First-principles data

Crystal  Space group  System  Method  Remark  Surface energy [J/m2]
SSi₂  No. 194  (10-13) facet  r2SCAN+rVV10  -  0.33
BaCaCd₂P₄Sn₂  No. 160  (01-18) facet  r²SCAN  -  0.43
MgNb2O6  Pbcn  (010) surface  r²SCAN  -  1.05
zinc-blende boron phosphide  No. 216  (3 3 1) facet  r2SCAN+rVV10  may be polar  2.64